DFT results

formula  symmetry  case  experimental value  method  remark  result
tetragonal Al2GdIn  P4/mmm  -  -  PBEsol+SOC  -  magnetic moment per atom 1.72 μ_B/atom
rhombohedral Al2BiP  R-3m  -  -  HSE06 hybrid DFT  -  mean density of states in a window of roughly ±0.4 eV centred on E_F 0.336 states/eV per atom
tetragonal SSe2TeZn4  I-4  m/n superlattice, m = 1, n = 1  -  revM06  -  calculated energy band gap 3.72 eV
orthorhombic Ag4Al2BaSr  Amm2  m/n superlattice, m = 1, n = 1  -  r2SCAN meta-GGA  -  crystallographic density D_x 5.867 g/cm3; average nearest-neighbor distance 2.820 Å; lattice parameter along the a axis 7.546 Å; length of lattice vector b 4.419 Å; cell parameter along the c axis 12.06 Å; mean bond length at the Ba site for 19-fold coordination 3.811 Å
rhombohedral Pt2S3Se3Ti  R3  m/n superlattice, m = 1, n = 1  -  HSE06+D3  -  calculated energy band gap 1.61 eV
tetragonal CMgZn  P4/mmm  m/n superlattice, m = 2, n = 2  -  r2SCAN meta-GGA  -  CBM effective mass 0.31 mₑ
orthorhombic ordered Sn0.5Ge0.5O2  Cmmm  -  -  rigid-ion Morse (force field)  -  atomic volume 10.6 Å^3/atom
tetragonal FeNi2Pd  P4/mmm  -  -  AM05  -  calculated energy band gap 0.00 eV
Pt2Mo-type MoNi2  -  -  -  mBEEF  -  mean density of states in a window of roughly ±0.4 eV centred on E_F 0.660 states/eV per atom
cubic Fe4TiZn  F-43m  -  -  r2SCAN meta-GGA  doubtful  magnetic moment per atom 1.10 μ_B/atom
trigonal Al2AsIn2N3  P3m1  -  -  DFT (PBEsol)  -  mean density of states in a window of roughly ±0.4 eV centred on E_F 0.090 states/eV per atom
hexagonal La2O3  P-3m1  -  -  TPSS  doubtful  CBM effective mass 1.34 mₑ
tetragonal Al6FeLa2Ru  P4/mmm  m/n superlattice, m = 1, n = 1  -  HSE06 hybrid DFT  doubtful: it includes the strain energy of another functional's geometry  ΔE_f -0.45 eV per atom
monoclinic LiNaNbSe6Ta  Cm  m/n superlattice, m = 1, n = 1  -  DFT (PBEsol)  -  atomic volume 32.0 Å^3/atom
Fe3Pd4Ni  I4/mmm  -  -  DFT (PBEsol)  -  modulus of rigidity (Hill average) 88.41 GPa; Young's modulus (Voigt–Reuss–Hill average) 230.9 GPa; elastic tensor component C11 268.6 GPa; elastic tensor component C12 166.3 GPa; elastic tensor component C13 159.0 GPa; elastic tensor component C33 281.2 GPa
KTaO3  Pm-3m  -  refractive index 2.24 (cubic perovskite, single crystal, paraelectric phase)  DFT (PBEsol)  -  R(589 nm) 19.50 %; refractive index at a wavelength of 589 nm 2.582; k (589 nm) 0.000
rhombohedral As2Cu2GeSiTe2  R3m  m/n superlattice, m = 1, n = 1  -  DFT (PBEsol)  -  ΔE_f 0.01 eV per atom
tetragonal FeGeLa  P4/nmm  -  -  DFT (PBEsol)  -  B_0 73 GPa
hexagonal B2Ir3Pu  P6/mmm  -  -  HSE06 hybrid DFT  -  mean density of states in a window of roughly ±0.4 eV centred on E_F 0.255 states/eV per atom; spin polarisation in the vicinity of the Fermi level 48.75 %; highest spin magnetic moment among all atomic sites 4.978 Bohr magnetons
hexagonal Br3CsMn  P63/mmc  -  -  DFT-LDA  not the ground state  magnetic moment per atom 1.00 μ_B/atom
cubic InPd3  Pm-3m  -  -  PBEsol+DMFT  -  maximum dynamically screened moment of a d shell in the paramagnetic state 0.030 Bohr magnetons; maximum equal-time d-shell moment 0.672 Bohr magnetons; quasiparticle mass enhancement 1/Z 1.055
hexagonal GeHf2Ru2Si  P-6m2  m/n superlattice, m = 1, n = 1  -  AM05  -  calculated energy band gap 0.00 eV
hexagonal B4Co3Ir3Sc2  P6/mmm  m/n superlattice, m = 1, n = 1  -  DFT (PBEsol)  -  atomic volume 11.5 Å^3/atom
MnCoSi  Pnma  -  -  PBEsol+DMFT  -  maximum dynamically screened moment of a d shell in the paramagnetic state 2.529 Bohr magnetons; maximum equal-time d-shell moment 2.951 Bohr magnetons